Calculated properties

crystal & symmetry & functional & result \\
\hline
tetragonal GdCrO4 (gadolinium chromate(V)) & I4_122, tetragonal & r2SCAN+U & magnitude of the Cr quadrupole coupling constant 37.8 MHz; frequency of the uppermost Cr NQR line 19.1 MHz; V_zz at the O nucleus -4.24 ×10²¹ V/m²; O quadrupolar asymmetry parameter η_Q 0.97; magnitude of the O quadrupole coupling constant 2.62 MHz; frequency of the uppermost O NQR line 0.697 MHz \\
monoclinic RuCuTeO6 & C2/c, monoclinic & r²SCAN & crystal density 6.37 g cm⁻³ \\
monoclinic Zn2FeHf8 & C2/m, monoclinic & r²SCAN & DOS at the Fermi level (SOC included) 0.59 per eV per atom; SOC-corrected cohesive energy 5.13 eV per atom \\
orthorhombic Ga2ZnRh & Cmcm, orthorhombic & r²SCAN & color coordinate L* 75; CIELAB a* (+ red, − green) 6; yellowness (b*) 3; C*_ab 6 \\
tetragonal Al3Zn4AuLa2 & P-4m2, tetragonal & r²SCAN & g(E_F) 0.37 per eV per atom \\
hexagonal Bi2Sn3AuSr3 & P-62m, hexagonal & r2SCAN+rVV10 & orbital-resolved DOS at E_F for Sr 4d (eV⁻¹ per Sr atom) 0.32; orbital-resolved DOS at E_F for Au 5d (eV⁻¹ per Au atom) 0.13; orbital-resolved DOS at E_F for Sn 5s (eV⁻¹ per Sn atom) 0.11; orbital-resolved DOS at E_F for Sn 5p (eV⁻¹ per Sn atom) 0.50; orbital-resolved DOS at E_F for Bi 6s (eV⁻¹ per Bi atom) 0.034; orbital-resolved DOS at E_F for Bi 6p (eV⁻¹ per Bi atom) 0.48 \\
monoclinic Zn2KAsH2 & P2_1/m, monoclinic & r2SCAN+SOC & spin-orbit-induced spin splitting in the valence band 0.00 meV; spin-splitting parameter α of the valence band 0.00 eV Å; conduction-band spin splitting Δ_c 0.00 meV; CB spin-splitting coefficient α 0.00 eV Å \\
Cs3CoCl7 & P21/c & r2SCAN+U+rVV10 shifted to the HSE06 gap & RI at 589 nm (almost normal to the bc plane) 1.94; refractive index at 589 nm at 5° to the c axis 2.48; n (E ∥ b, λ = 589 nm) 3.37 \\
orthorhombic Mn2OCl2 & Fddd, orthorhombic & r2SCAN+U & spacing between the uppermost valence band and the next one of like spin 0.28 eV \\
monoclinic CaMo3B4O12 & C2, monoclinic & r2SCAN+U & average volume per atom 10.9 Å³/atom \\
triclinic C7H6N6O2 & P-1, triclinic & r2SCAN+rVV10 & elastic constant C24 -1.6 GPa; elastic constant C25 -0.6 GPa; elastic constant C26 5.2 GPa; elastic constant C34 0.2 GPa; elastic constant C35 -1.7 GPa; elastic constant C36 3.1 GPa \\
Sr2Zr2Sb2OF2 & I4/mmm & r²SCAN & orbital-resolved DOS at E_F for Sr 4d (eV⁻¹ per Sr atom) 0.023; orbital-resolved DOS at E_F for Zr 4d (eV⁻¹ per Zr atom) 0.39; orbital-resolved DOS at E_F for Sb 5s (eV⁻¹ per Sb atom) 0.001; orbital-resolved DOS at E_F for Sb 5p (eV⁻¹ per Sb atom) 0.065; orbital-resolved DOS at E_F for O 2p (eV⁻¹ per O atom) 0.028; orbital-resolved DOS at E_F for F 2p (eV⁻¹ per F atom) 0.003 \\